Calculated properties

HSE06 predicts that an O vacancy near the interface of SiO2 on GaN(1-100) (0.7 Å into the amorphous SiO2 from interface 1) (remark: one site in one model; this method missed its lab check) has a thermodynamic charge transition level ε(+2/+1) referenced to the GaN valence band maximum of 0.32 eV and a thermodynamic charge transition level ε(+1/0) referenced to the GaN valence band maximum of 1.20 eV.

HSE06 gives an O vacancy near the interface of Al2O3 on GaN(0001) (4.8 Å into the amorphous Al2O3 from interface 1, the Ga face, (0001), of GaN against Al2O3) (remark: one site in one model; a lower state of another sort isn't counted; a lower structure may be missing; this method missed its lab check) a thermodynamic charge transition level ε(+2/0) referenced to the GaN valence band maximum of 2.05 eV.

HISS gives Al₂SiO₅/GaN(0001) interface with a nearby oxygen vacancy (3.7 Å into a-Al₂SiO₅, interface 2 = N-face (0001̄) GaN in contact with Al₂SiO₅, site bonded to 1 Al + 1 Si) (remark: one site in one model; a metastable level in HSE06; includes a wider rearrangement of the stack; not converged with the cell's size; the same calculation in HSE06 missed its lab check) a thermodynamic charge transition level ε(+1/0) referenced to the GaN valence band maximum of 3.31 eV.

TASK predicts that an N vacancy with added H near the interface of Si₃N₄ on the polar faces of GaN (interface 1 (Si₃N₄ on Ga-polar GaN(0001)), 3.9 Å into the GaN) (remark: one site in one model; a metastable level in HSE06; the passivant doesn't stay bonded at the defect; the same calculation in HSE06 missed its lab check) has a thermodynamic charge transition level ε(+2/+1) referenced to the GaN valence band maximum of 1.97 eV.

HISS gives an N vacancy with added F near the HfO₂/GaN(0001) interface (interface 1 (HfO₂ on Ga-polar GaN(0001)), 1.5 Å into the GaN) (remark: one site in one model; includes a wider rearrangement of the stack; its depth differs with its charge; the same calculation in HSE06 missed its lab check) a thermodynamic charge transition level ε(+2/0) referenced to the GaN valence band maximum of 3.03 eV.